Calculated properties

Experiment gives K3Bi (Fm-3m) a = 8.805 Å (BiF3 type). Experiment gives K3Bi (P63/mmc) a density of 2.98 g/cm³. When cubic K3Bi in Fm-3m is calculated with r²SCAN, the lattice parameter along the a axis is 8.607 Å, the volumetric mass density is 3.398 g/cm3, the mean nearest-neighbour (NN) spacing is 3.727 Å, the smallest first-neighbour distance of bismuth is 3.727 Å and the maximum distance from Bi to its first-shell neighbors is 3.727 Å. When Zr4Al3C6 in P63/mmc is calculated with r²SCAN, the lattice parameter along the a axis is 3.348 Å, the lattice parameter c is 33.04 Å, the volumetric mass density is 5.363 g/cm3, the mean nearest-neighbour (NN) spacing is 2.169 Å, the smallest first-neighbour distance of carbon is 1.933 Å and the maximum distance from C to its first-shell neighbors is 2.401 Å. We ran GGA-PBEsol on HfSnGe2O8 in I-4, no. 82 (-1.6% uniaxial strain along [001]) and found that its lattice parameter along the a axis is 4.852 Å, its lattice parameter c is 10.42 Å, its volumetric mass density is 7.726 g/cm3, its mean nearest-neighbour (NN) spacing is 1.839 Å, its smallest first-neighbour distance of hafnium is 2.107 Å and its maximum distance from Hf to its first-shell neighbors is 2.228 Å. Experiment gives Fe3O4 (Fd-3m) a = 8.4 Å (spinel, 298 K) and a density of 5.2 g/cm³ (293 K). We ran GGA-PBEsol on Fe3O4 in Fd-3m, no. 227 and found that its lattice parameter along the a axis is 8.046 Å, its volumetric mass density is 5.904 g/cm3 and its mean nearest-neighbour (NN) spacing is 1.909 Å. Experimentally, unstrained InTe (tetragonal, I4/mcm) has a density of 6.29 g/cm³. We ran PBE+D3(BJ) on InTe in C2/m, no. 12 (-3% biaxial strain in the (001) plane) and found that its lattice parameter along the a axis is 12.02 Å, its cell parameter along the b axis is 4.320 Å, its lattice parameter c is 5.026 Å, its volumetric mass density is 6.551 g/cm3, its mean nearest-neighbour (NN) spacing is 2.847 Å and its smallest first-neighbour distance of tellurium is 2.886 Å. Experimentally, AgTaO3 (perovskite type) has a density of 9.244 g/cm³ (X-ray cell volume). We ran r²SCAN on defect pyrochlore AgTaO3 and found that its lattice parameter along the a axis is 10.42 Å, its volumetric mass density is 7.916 g/cm3 and its mean nearest-neighbour (NN) spacing is 2.107 Å. We ran GGA-PBE on Sn5SiGe6 in P31m, no. 157 (+2% biaxial strain in the (0001) plane) and found that its lattice parameter along the a axis is 7.611 Å, its lattice parameter c is 7.027 Å, its volumetric mass density is 4.980 g/cm3, its mean nearest-neighbour (NN) spacing is 2.602 Å, its smallest first-neighbour distance of tin is 2.692 Å and its maximum distance from Sn to its first-shell neighbors is 2.757 Å. We ran GGA-PBE on RuNiC in Fdd2 and found that its lattice parameter along the a axis is 9.126 Å, its cell parameter along the b axis is 9.267 Å and its lattice parameter c is 6.067 Å. We ran GGA-PBEsol on HfZrSi2O8 in I-4m2, no. 119 (+1% biaxial strain in the (110) plane) and found that its lattice parameter along the a axis is 6.584 Å, its lattice parameter c is 6.033 Å, its volumetric mass density is 5.765 g/cm3, its mean nearest-neighbour (NN) spacing is 1.717 Å, its smallest first-neighbour distance of oxygen is 1.637 Å and its maximum distance from O to its first-shell neighbors is 1.638 Å. In experiments on unstrained NaI (Fm-3m), a = 6.5 Å and the density is 3.67 g/cm³ (nominal density). When rocksalt NaI (-0.5% biaxial strain in the (111) plane) is calculated with GGA-PBEsol, the lattice parameter along the a axis is 6.394 Å, the volumetric mass density is 3.809 g/cm3, the mean nearest-neighbour (NN) spacing is 3.197 Å, the smallest first-neighbour distance of iodine is 3.197 Å, the maximum distance from I to its first-shell neighbors is 3.197 Å and the εzz (z normal to the (111) plane) is 0.477 %. When AgCd3VO6 in R-3c is calculated with PBE+U, the lattice parameter along the a axis is 9.324 Å and the lattice parameter c is 11.80 Å. We ran GGA-PBE on Y2TaNbO8 in C222 (+2.4% uniaxial strain along [001]) and found that its lattice parameter along the a axis is 5.609 Å, its cell parameter along the b axis is 11.04 Å, its lattice parameter c is 5.822 Å, its volumetric mass density is 5.340 g/cm3, its mean nearest-neighbour (NN) spacing is 2.027 Å and its smallest first-neighbour distance of yttrium is 2.167 Å.